LDA predicts that InGa3Se3S (P3m1) (+0.5% uniaxial strain along [0001]) has an electron band mass of 0.11 m₀. PBEsol gives YInTaNbO8 (P2, no. 3) an electron band mass of 1.86 m₀. AM05 gives InGaAlN3 (P3m1, no. 156) an electron band mass of 0.14 m₀. RPBE+D3 gives Li3PS4 (lithium orthothiophosphate) (I-42m, no. 121) (uniaxially strained by -1% along [110]) (remark: doubtful) an electron band mass of 1.18 m₀. LDA predicts that Sn2ZrS5Se (P3m1, no. 156) (at the lattice parameters of Sn2PtS5Se) has an electron band mass of 0.59 m₀. PBEsol gives InGaAl2O6 (Cm, no. 8) ((010) biaxial strain, ε∥ = +1.5%, ε⊥ = 0) an electron band mass of 0.29 m₀. r²SCAN gives ordered Ga0.6Al0.4Sb (C2, no. 5) (remark: doubtful) an electron band mass of 0.16 m₀. r²SCAN gives Y2In3AlN6 (Cm) an electron band mass of 0.12 m₀.